{"formula": "Ga2Al3Sb5", "sg": "Imm2", "case": "(100) surface, 6.5 Å film", "xc": "r²SCAN", "mean distance to the nearest neighbour [Å]": 2.659, "distance between the film's outermost nuclei [Å]": 4.874, "shortest distance between two atoms [Å]": 2.641}
{"formula": "Co2Cu", "sg": "I4/mmm", "case": "(110) surface, 7.2 Å film", "xc": "GGA-PBE", "mean distance to the nearest neighbour [Å]": 2.410, "distance between the film's outermost nuclei [Å]": 5.423, "shortest distance between two atoms [Å]": 2.348}
{"formula": "half-Heusler PtMnSb (110)", "case": "4.3 Å thick layer", "xc": "GGA-PBEsol", "mean distance to the nearest neighbour [Å]": 2.539, "distance between the film's outermost nuclei [Å]": 2.509, "shortest distance between two atoms [Å]": 2.486}
{"formula": "indium (In)", "sg": "P63/mmc, No. 194", "case": "(0001) surface plane, 8.1 Å thick layer", "xc": "GGA-PBEsol", "mean distance to the nearest neighbour [Å]": 3.271, "distance between the film's outermost nuclei [Å]": 5.316, "shortest distance between two atoms [Å]": 3.271}
{"formula": "La2Co2O3Se2", "sg": "I4/mmm", "case": "(100) surface, 6.0 Å film", "xc": "GGA-PBEsol", "remark": "not the ground state", "mean distance to the nearest neighbour [Å]": 2.187, "distance between the film's outermost nuclei [Å]": 4.023, "shortest distance between two atoms [Å]": 1.829}
{"formula": "NbTaC2 (11-20)", "sg": "P-6m2, No. 187", "case": "4.5 Å thick layer", "xc": "GGA-PBEsol", "mean distance to the nearest neighbour [Å]": 2.095, "distance between the film's outermost nuclei [Å]": 2.804, "shortest distance between two atoms [Å]": 2.041}
{"formula": "orthorhombic platinum silicide (100)", "sg": "Pnma, No. 62", "case": "5.7 Å thick layer", "xc": "GGA-PBE", "mean distance to the nearest neighbour [Å]": 2.386, "distance between the film's outermost nuclei [Å]": 4.624, "shortest distance between two atoms [Å]": 2.369}
{"formula": "ZnHgSSe (11-20)", "sg": "R3m, No. 160", "case": "16.3 Å thick layer", "xc": "GGA-PBEsol", "mean distance to the nearest neighbour [Å]": 2.377, "distance between the film's outermost nuclei [Å]": 14.78, "shortest distance between two atoms [Å]": 2.255}
{"formula": "orthorhombic palladium disulfide", "case": "two-dimensional crystal, 1 ML", "xc": "rVV10", "mean distance to the nearest neighbour [Å]": 2.204, "height between the outermost atoms [Å]": 1.312, "lattice constant a [Å]": 5.507, "lattice constant b [Å]": 5.615}
{"formula": "CoAl5", "case": "(001) film, about 13 Å thick ({111} on the underlying cubic axes), with Ga for the outermost Al", "xc": "GGA-PBEsol", "mean distance to the nearest neighbour [Å]": 2.539, "height between the outermost atoms [Å]": 11.66, "distance from a replaced site to the nearest atom of the rest of the film [Å]": 2.838}
{"formula": "ZrHfS3Se", "sg": "Cm, No. 8", "case": "two-dimensional crystal, 2-layer slab", "xc": "PBE+D3(BJ)", "mean distance to the nearest neighbour [Å]": 2.564, "height between the outermost atoms [Å]": 8.962, "mean spacing of the layers [Å]": 5.870}
{"formula": "GaMnNi2 (100)", "sg": "I4/mmm, No. 139", "case": "7.5 Å thick layer", "xc": "GGA-PBEsol", "mean distance to the nearest neighbour [Å]": 2.440, "distance between the film's outermost nuclei [Å]": 5.782, "shortest distance between two atoms [Å]": 2.364}
{"formula": "GePbCSn (11-20)", "sg": "R3m, No. 160", "case": "8.1 Å thick layer", "xc": "GGA-PBEsol", "mean distance to the nearest neighbour [Å]": 2.295, "distance between the film's outermost nuclei [Å]": 7.356, "shortest distance between two atoms [Å]": 2.101}
{"formula": "HfZr2TiO8", "sg": "Cmmm", "case": "(010) surface, 10.3 Å film", "xc": "r²SCAN", "mean distance to the nearest neighbour [Å]": 1.988, "distance between the film's outermost nuclei [Å]": 9.302, "shortest distance between two atoms [Å]": 1.801}
{"formula": "CoRhAs (010)", "sg": "Pnma, No. 62", "case": "3.8 Å thick layer", "xc": "GGA-PBE", "mean distance to the nearest neighbour [Å]": 2.421, "distance between the film's outermost nuclei [Å]": 2.418, "shortest distance between two atoms [Å]": 2.384}
{"formula": "niobium carbide (NbC)", "sg": "F-43m, No. 216", "case": "(110) surface plane, 5.1 Å thick layer", "xc": "GGA-PBE", "mean distance to the nearest neighbour [Å]": 2.034, "distance between the film's outermost nuclei [Å]": 3.543, "shortest distance between two atoms [Å]": 2.015}